Simulation summary

NTa$_{2}$ [P$\bar{3}$1m], Ta-site La by r²SCAN (remark: not checked against measurements) → La impurity formation energy, referenced to bulk La and bulk Ta 3.17 eV